Calculated properties

α-cristobalite SiO2(101) with 4.9 single silanols per nm², etch step (*NH)3SiF + HF(g) + HF(g) → (*NH)2SiF2 + *NH2 + HF(g) (HF breaking the Si-N back bond, with a second HF as the proton's relay; NH in place of three of the site's O neighbours), 1.63 nm² cell by r2SCAN+rVV10 => equilibrium length of the newly formed Si-F bond in the optimized product structure 1.60 angstrom, equilibrium length of the newly formed N-H bond in the optimized product structure 1.01 angstrom